| compound | symmetry | case | theory | remark | result |
|---|---|---|---|---|---|
| SiO2 layer on the (110) surface of silicon | - | Si atom (bonded to 1 H at 1.52 Å, 1 O at 1.72 Å and 3 Si at 2.35 to 2.43 Å; bonded to the added H; 0.5 Å into the Si from the interface) at interstitial H (charge -1; 0.1 Å into the Si from the interface) in a stack | PBEsol ΔSCF on HSE06 geometries | atoms' shifts narrowly missed their lab check; one small model of the interface; the frozen core made Si's shifts 12% too large in test molecules | Si 2p CLS vs. the same atom with the defect absent -0.84 eV; initial-state contribution to the Si 2p core-level shift relative to the same atom without the defect -0.86 eV; final-state contribution to the Si 2p core-level shift relative to the same atom without the defect 0.02 eV |
| amorphous HfO2 between Pt(111) electrodes | - | Pt atom (bonded to 9 Pt at 2.72 to 2.85 Å; in the electrode's outer plane) in a stack | r2SCAN ΔSCF | atoms' shifts narrowly missed their lab check; one small model of the interface; the stack has a lower, rebuilt form | Pt 4f core-level shift relative to the mean binding energy inside the electrode -0.20 eV |
| In in place of Ga at the 180° domain wall on (21-30) in wurtzite GaN | - | an IDB* with a kink every 2½ cells, whose step moves those kinks, charge 0, one defect per 87 Å² of wall | r2SCAN on r2SCAN+rVV10 geometries | not checked against measurements | binding energy between defect and domain wall, Eb > 0 for attraction 0.018 eV; defect energy offset between the two domains, magnitude 0.000 eV |
| indium gallium zinc oxide (InGaZnO4) | P2/m | Ga self-interstitial (Ga_{i}), no cation disorder, net spin moment 0 μB in charge state +3 and 1 μB in charge state +2, charge state +3 being a metastable configuration | DD-r2SCAN | the same atoms are lower as another defect; one charge is never the lowest (negative U); such barriers missed their lab check, and real ones can be far lower | classical hole-capture energy barrier from the crossing of the configuration-coordinate curves, initial charge +2 1.02 eV |